Calculated properties

Q: What does DD-PBE0 on HSE06 geometries give for a nitrogen interstitial next to a germanium-for-aluminum substitution in wurtzite AlN (space group P63mc) (charge +1, spin 1/2, about Cs symmetry, nucleus: Al with 5 N at 1.91 to 2.22 Å, 3.22 Å from the atom with the most spin) (remark: the isotropic part lacks core polarization)?
A: The isotropic ²⁷Al hyperfine coupling a is -5.71 MHz and the axial ²⁷Al hyperfine coupling b (A∥ = a + 2b) is 0.34 MHz.

Task: estimate the DFT (r2SCAN) result for a Zn atom (bonded to 5 O; 3.47 Å from the defect) at an O vacancy holding one H (charge -1; as H on metal; the missing O was bonded to 1 Ga and 2 Zn; nearest metals Zn at 1.3 Å, Zn at 2.0 Å, Ga at 2.7 Å, Ga at 3.2 Å and Ga at 3.4 Å) in amorphous Ga-Zn-O with Ga:Zn = 1:2 (remark: not checked against measurements; a learned potential made the glass; metals trap two of the electrons, and in HSE06 such forms are almost never as stable as charge +1; without the cell's charged background, about 0.2 eV higher per unit of positive charge; with the core hole its sign may differ).
Answer: initial-state Zn 1s binding-energy shift (relative to its element's mean in the defect-free film) 0.04 eV and initial-state Zn 1s binding-energy shift (relative to the same atom without the defect) 0.06 eV